Simulation summary

## NiCl<sub>2</sub>/NiAl(100) (Al-terminated)
r²SCAN+rVV10//rev-vdW-DF2 results
remark: the same calculation in rev-vdW-DF2 missed its lab check on binding energies
harmonic free energy of adsorption at 10 Pa (200 °C): -4.05 eV
harmonic free energy of adsorption at 10 Pa (300 °C): -3.79 eV
harmonic free energy of adsorption at 10 Pa (400 °C): -3.52 eV

## α-Ga<sub>2</sub>O<sub>3</sub> (No. 167), S on the O site (S<sub>O</sub>)
r²SCAN with HSE06 band edges results
remark: an unsure finite-size correction
zero phonon line (electron capture at charge +5): 3.12 eV
relaxation energy (electron capture at charge +5): 1.18 eV
mean phonon energy (electron capture at charge +5): 72 meV
classical barrier to nonradiative capture (electron capture at charge +5): 0.80 eV
emission width at 300 K (electron capture at charge +5): 0.73 eV